Simulation summary

With harmonic transition-state theory on optB88-vdW//rev-vdW-DF2, we obtain for the reaction RuH(PF3)4* → Ru(PF3)4* + H* on Ru(0001) (remark: the same calculation in rev-vdW-DF2 missed its lab check on barriers; a bond is so stretched that an adsorbate may be little more than its pieces; the barrier may be too low, as DFT didn't follow the whole path) a decadic logarithm of the forward rate coefficient in s⁻¹ at 200 °C of 7.9, a decadic logarithm of the forward rate coefficient in s⁻¹ at 300 °C of 8.7 and a decadic logarithm of the forward rate coefficient in s⁻¹ at 400 °C of 9.4.

Calculations on the surface reaction MoF5* + Zn* ⟶ MoF4* + ZnF* on the Mo(110) slab with harmonic transition-state theory on rev-vdW-DF2 (remark: this method missed its lab check on barriers; only an estimate, as no saddle converged) yield a log10 of the forward rate constant in site⁻¹ s⁻¹ at 200 °C and unit coverages of 8.6, a log10 of the forward rate constant in site⁻¹ s⁻¹ at 300 °C and unit coverages of 9.3, a log10 of the forward rate constant in site⁻¹ s⁻¹ at 400 °C and unit coverages of 9.8 and a common logarithm of the rate constant of the back reaction in s⁻¹ per site, at 300 °C and unit coverages of 6.2.

With harmonic transition-state theory on rev-vdW-DF2, we obtain for the ALD surface step N2H4* + Cl* → NH2NH* + HCl* on Rh(111) with 6.0 nm⁻² of preadsorbed Cl (in-plane cell area 1.01 nm²) (remark: this method missed its lab check on clean surfaces' barriers) a log10 of the forward rate constant in site⁻¹ s⁻¹ at 200 °C and unit coverages of -1.1, a log10 of the forward rate constant in site⁻¹ s⁻¹ at 300 °C and unit coverages of 1.5, a log10 of the forward rate constant in site⁻¹ s⁻¹ at 400 °C and unit coverages of 3.3 and a common logarithm of the rate constant of the back reaction in s⁻¹ per site, at 300 °C and unit coverages of 7.7.